Relaxed structures from a DFT study of the aqueous cleavage of the Ti-O bond of Ti(OH)2F-OTi(OH)3 (a cluster model of TiO2) by H2O2 (keeping its O-O bond); 3 further explicit waters

They can include metastable forms and fragments. Learned potentials proposed many of the starting structures.

An intermediate (1 F, 13 H, 11 O and 2 Ti atoms, singlet), relaxed in B3LYP-D4 in a continuum of water:
27
pbc="F F F"
O 1.67 -2.625 -0.496
Ti 0.805 -1.304 0.466
O 1.688 0.37 0.686
O -0.459 -1.765 1.784
O -0.38 -0.668 -0.66
Ti -1.898 0.501 -0.83
O -0.745 1.748 -2.141
O -0.67 1.758 0.609
F -3.046 1.944 -0.54
O -3.177 -0.755 -1.373
O -2.563 -0.071 -2.481
O 1.857 1.693 -1.684
O -2.513 -0.245 1.119
O 2.273 -2.047 2.074
H -0.862 1.56 -3.085
H -3.337 -0.756 1.091
H -0.216 -2.182 2.624
H 2.229 2.575 -1.538
H -0.615 2.693 0.362
H -1.82 -0.861 1.5
H 3.193 -2.14 1.777
H 1.906 1.237 -0.806
H 2.317 -1.541 2.901
H 2.41 0.45 1.327
H 0.249 1.754 -1.977
H 1.443 -2.763 -1.429
H 0.259 1.443 0.718

An intermediate (1 F, 13 H, 11 O and 2 Ti atoms, singlet), relaxed in B3LYP-D4 in a continuum of water:
27
pbc="F F F"
O -1.546 1.095 -0.579
Ti 0.075 1.12 -1.589
O 1.316 2.45 -1.29
O -0.694 1.831 -3.079
O 0.877 0.231 0.127
Ti 0.776 -1.471 1.178
O 0.681 -2.464 -0.727
O -1.362 -1.265 0.636
F 0.138 -3.032 1.943
O 2.573 -1.961 1.015
O 2.306 -1.192 2.202
O -1.461 1.756 2.056
O 0.589 -0.499 -2.419
O -0.056 -0.348 2.8
H 0.653 -1.775 -1.465
H -0.588 0.469 2.542
H -1.411 1.552 -3.668
H 1.455 -3.02 -0.909
H -2.358 1.365 -1.036
H -1.567 -0.42 0.151
H -0.962 2.578 2.183
H 1.51 0.843 0.534
H -1.501 1.624 1.075
H 0.31 -0.648 -3.336
H -1.681 -1.986 0.073
H 0.59 -0.052 3.46
H 1.335 3.22 -1.88

An intermediate (1 F, 13 H, 11 O and 2 Ti atoms, singlet), relaxed in B3LYP-D4 in a continuum of water:
27
pbc="F F F"
O 1.701 0.234 1.816
Ti 1.769 -0.756 0.206
O 0.318 -1.945 -0.152
O 2.873 -2.045 0.865
O 0.413 0.686 -0.487
Ti -1.279 1.579 0.084
O -0.509 1.564 2.086
O -2.226 0.676 -1.643
F -2.978 1.862 0.761
O -1.165 2.985 -1.128
O -0.61 3.321 0.158
O -1.009 -1.518 -2.486
O -1.703 -0.488 0.794
O 2.837 -0.193 -1.185
H 0.375 1.072 2.09
H -1.718 -0.552 1.761
H 2.844 -2.619 1.645
H -0.328 2.448 2.442
H -3.139 0.407 -1.456
H 2.172 -0.113 2.588
H -0.463 -1.734 -1.689
H 0.821 1.172 -1.221
H 3.736 -0.55 -1.271
H -1.025 -1.149 0.488
H -0.37 -1.323 -3.188
H 0.43 -2.872 0.11
H -1.765 -0.15 -1.987

An intermediate (1 F, 13 H, 11 O and 2 Ti atoms, singlet), relaxed in B3LYP-D4 in a continuum of water:
27
pbc="F F F"
O 0.359 -3.652 1.688
Ti -0.029 1.765 0.142
O 1.833 1.243 0.419
O -0.14 2.97 1.538
O -0.639 0.226 0.996
Ti -0.25 -1.499 1.231
O -1.708 -2.253 0.352
O 0.978 3.27 -1.176
F -0.368 -1.558 3.08
O 1.822 -1.176 1.051
O 1.111 -1.695 -0.117
O -2.112 -0.866 -2.019
O 0.232 0.476 -1.68
O -1.557 2.336 -0.728
H 2.55 1.466 -0.193
H -0.645 0.065 -1.901
H 0.507 2.937 2.26
H -1.772 -3.213 0.23
H 0.992 -4.058 1.075
H 0.717 -3.803 2.578
H -2.885 -0.293 -1.903
H 0.365 3.758 -1.749
H -2.051 -1.382 -1.179
H 0.761 -0.284 -1.356
H 1.677 2.943 -1.765
H -1.686 2.429 -1.683
H 1.937 -0.152 0.813

An intermediate (1 F, 13 H, 11 O and 2 Ti atoms, singlet), relaxed in B3LYP-D4 in a continuum of water:
27
pbc="F F F"
O 2.394 0.119 -0.494
Ti 0.716 0.069 -1.398
O 1.11 1.567 -2.43
O 0.797 -1.643 -2.113
O -0.215 0.099 0.132
Ti -0.2 0.482 1.95
O -1.725 1.532 1.853
O -0.343 -1.609 2.08
F -0.28 0.268 3.805
O 1.927 0.538 1.97
O 1.164 1.778 1.921
O -2.847 1.735 -0.66
O 0.404 -3.223 0.136
O -1.278 0.321 -2.297
H -2.111 1.964 2.631
H 0.543 -2.738 -0.713
H 1.507 -1.919 -2.715
H -2.463 1.715 0.251
H -0.057 -2.214 1.326
H -1.308 0.707 -3.187
H 3.204 0.456 -0.908
H -2.897 2.674 -0.893
H -1.877 0.882 -1.721
H -0.284 -3.879 -0.054
H -0.114 -2.037 2.92
H 2.237 0.395 0.991
H 1.996 1.96 -2.383

An intermediate (1 F, 13 H, 11 O and 2 Ti atoms, singlet), relaxed in B3LYP-D4 in a continuum of water:
27
pbc="F F F"
O 2.455 0.906 -0.02
Ti 1.574 -1.019 0.632
O 0.485 -2.547 0.853
O 3.003 -1.794 -0.25
O 0.086 0.139 1.022
Ti -0.977 1.43 0.494
O 0.386 2.614 0.003
O 0.739 -0.88 -1.489
F -1.825 1.828 2.093
O -2.497 0.227 -0.322
O -1.47 0.709 -1.24
O -2.38 3.156 -0.147
O 2.382 -0.913 2.285
O -2.03 -2.256 -0.005
H 2.949 0.882 -0.853
H 1.866 -0.662 3.067
H 3.217 -1.74 -1.192
H 0.23 3.415 -0.521
H 0.593 -1.752 -1.887
H 1.789 1.641 -0.104
H -2.575 3.201 -1.097
H -3.245 3.162 0.293
H -1.089 -2.398 0.302
H 0.871 -3.41 0.636
H -2.296 -0.785 -0.206
H -2.101 -2.728 -0.849
H -0.139 -0.426 -1.501

The products' complex (1 F, 13 H, 11 O and 2 Ti atoms, singlet), relaxed in B3LYP-D4 in a continuum of water:
27
pbc="F F F"
O -0.795 1.867 0.78
Ti -1.53 1.585 -1.252
O -2.114 1.353 -2.965
O -2.157 3.302 -0.981
O 0.304 1.398 -1.637
Ti 0.951 -1.874 1.062
O 2.848 -1.363 2.01
O 1.837 -0.269 -0.222
F 1.971 -2.916 -0.112
O 0.899 -2.969 2.574
O -0.244 -3.155 1.711
O -2.355 0.089 -0.507
O -0.505 -1.87 -0.543
O 0.131 -0.301 1.81
H 3.161 -0.479 1.754
H -1.903 1.867 -3.76
H -0.391 1.031 1.196
H 2.866 -1.385 2.98
H -0.159 2.587 0.91
H 0.54 1.279 -2.57
H -2.771 0.127 0.369
H 1.232 0.355 -0.717
H -2.554 3.762 -1.738
H -1.22 -1.179 -0.475
H 2.414 -0.657 -0.898
H -0.36 -0.464 2.63
H -0.095 -1.722 -1.41

The reactants' complex (1 F, 13 H, 11 O and 2 Ti atoms, singlet), relaxed in B3LYP-D4 in a continuum of water:
27
pbc="F F F"
O 1.405 2.525 2.444
Ti 0.406 1.997 0.976
O 0.829 -2.771 -2.061
O -1.477 2.085 1.105
O 1.103 0.792 -0.203
Ti 1.207 -0.847 -0.963
O -0.572 -0.231 -2.148
O -0.047 -1.657 0.281
F 2.109 -0.504 -2.545
O -2.632 -0.969 0.376
O -2.592 0.224 -0.433
O 0.646 3.531 0.002
O 2.703 -1.556 -0.156
O 0.058 0.158 2.22
H 1.515 1.882 3.163
H 0.995 -2.742 -3.018
H -1.887 2.921 0.831
H -0.865 -0.861 -2.825
H 0.038 -2.601 0.484
H -1.684 -1.29 0.331
H -2.217 0.921 0.187
H 0.45 4.424 0.327
H -0.049 -3.171 -1.955
H -1.368 -0.041 -1.583
H 2.698 -1.765 0.792
H -0.023 -0.631 1.614
H -0.75 0.176 2.756

The reactants' complex (1 F, 13 H, 11 O and 2 Ti atoms, singlet), relaxed in B3LYP-D4 in a continuum of water:
27
pbc="F F F"
O 0.009 1.917 2.277
Ti 0.092 2.356 0.548
O -0.632 -0.74 -2.243
O -1.625 2.636 -0.128
O 0.782 0.992 -0.401
Ti 1.088 -0.746 -0.844
O 0.205 -0.644 2.933
O -0.218 -1.461 0.377
F 2.027 -0.5 -2.422
O -2.697 0.31 -0.844
O -2.657 -0.381 0.421
O 1.114 3.858 0.321
O 2.583 -1.151 0.145
O 1.056 -2.91 -1.539
H 0.104 0.969 2.601
H -0.483 -0.245 -3.064
H -2.262 3.214 0.323
H 0.088 -1.008 2.017
H -0.359 -2.419 0.345
H -2.353 1.221 -0.606
H -1.74 -0.787 0.424
H 1.397 4.434 1.049
H -1.446 -0.354 -1.823
H 1.106 -0.892 3.191
H 2.499 -1.385 1.083
H 0.415 -3.061 -2.254
H 1.907 -3.223 -1.885

The reactants' complex (1 F, 13 H, 11 O and 2 Ti atoms, singlet), relaxed in B3LYP-D4 in a continuum of water:
27
pbc="F F F"
O 0.59 2.079 3.201
Ti 0.198 1.836 1.421
O 1.246 -2.755 -1.835
O -1.554 2.202 0.823
O 1.147 0.615 0.425
Ti 1.296 -0.904 -0.52
O 0.071 -0.107 -2.169
O -0.431 -1.618 0.048
F 2.637 -0.446 -1.734
O -2.312 0.654 -1.199
O -2.788 -0.566 -0.596
O 0.966 3.391 0.842
O 2.354 -1.881 0.622
O -0.812 -0.036 2.153
H 0.403 1.382 3.849
H 0.37 -2.984 -2.185
H -1.727 3.112 0.534
H -0.816 0.247 -1.888
H -0.492 -2.577 0.18
H -2.078 1.235 -0.412
H -1.932 -1.039 -0.372
H 1.105 3.652 -0.082
H 1.826 -2.689 -2.611
H 0.506 0.596 -2.675
H 2.74 -2.733 0.367
H -0.759 -0.734 1.442
H -1.752 0.065 2.367
